When HfPS (space group P4/nmm, tetragonal) is calculated with r²SCAN (remark: doubtful), the ρ × λ parallel to the c axis is 76.52 10⁻¹⁶ Ω m². We ran PBEsol on Cu₅Pt (space group P4/mmm, tetragonal) and found that its ρ × λ parallel to the c axis is 9.526 10⁻¹⁶ Ω m². We ran r²SCAN on CuBaSi₂ (space group R3̄m, rhombohedral) and found that its ρ × λ parallel to the c axis is 29.07 10⁻¹⁶ Ω m². We ran PBEsol on Pd₂SrSi₂ (space group I4/mmm, tetragonal) and found that its ρ × λ parallel to the c axis is 12.39 10⁻¹⁶ Ω m². We ran r²SCAN on Ga₂AgCaGe (space group I4mm, tetragonal) and found that its ρ × λ parallel to the c axis is 91.52 10⁻¹⁶ Ω m². We ran r²SCAN on Sc2Te (space group P63/mmc) and found that its ρ × λ parallel to the c axis is 12.07 10⁻¹⁶ Ω m². We ran r²SCAN on InRh₂Y₃ (space group P4/mmm, tetragonal) and found that its ρ × λ parallel to the c axis is 19.18 10⁻¹⁶ Ω m². We ran r²SCAN on PtCaSi (space group P4/nmm, tetragonal) and found that its ρ × λ parallel to the c axis is 39.34 10⁻¹⁶ Ω m². When TaYB₄ (space group P6/mmm, hexagonal) (on the lattice of YVB4) is calculated with r²SCAN, the ρ × λ parallel to the c axis is 29.79 10⁻¹⁶ Ω m². We ran PBEsol on Ga₂AgAu₂Sc (space group P3̄m1, trigonal) (on the lattice of YAu2AgGa2) and found that its ρ × λ parallel to the c axis is 11.26 10⁻¹⁶ Ω m². We ran PBEsol on AlMo₂ (space group P6₃/mmc, hexagonal) and found that its ρ × λ parallel to the c axis is 9.757 10⁻¹⁶ Ω m². We ran r²SCAN on TiTaB₄ (space group P6/mmm, hexagonal) and found that its ρ × λ parallel to the c axis is 8.389 10⁻¹⁶ Ω m². When YIr2GeP (space group I4mm) is calculated with r²SCAN, the ρ × λ parallel to the c axis is 12.37 10⁻¹⁶ Ω m². When Al₂MoTi₃ (space group P4/mmm, tetragonal) is calculated with r²SCAN (remark: doubtful), the ρ × λ parallel to the c axis is 34.65 10⁻¹⁶ Ω m². We ran r²SCAN on Ru₂CaAs₂ (space group I4/mmm, tetragonal) and found that its ρ × λ parallel to the c axis is 15.28 10⁻¹⁶ Ω m². We ran r²SCAN on Al₂Cu₃ (space group I4/mmm, tetragonal) and found that its ρ × λ parallel to the c axis is 11.75 10⁻¹⁶ Ω m².